Computed values

Formula & Case & Theory & Nearest-neighbour V–O distance, charge state -1 [angstrom] & V off-site displacement, q = -1 [angstrom] & Nearest-neighbour V–O distance, charge state -2 [angstrom] & V off-site displacement, q = -2 [angstrom] & Nearest-neighbour V–O distance, charge state -3 [angstrom] & V off-site displacement, q = -3 [angstrom] \\
\hline
trigonal yttrium oxyfluoride & substitutional vanadium impurity at the Y site & DFT (r2SCAN) & 2.10 & 0.25 & 2.07 & 0.97 & 2.06 & 0.99 \\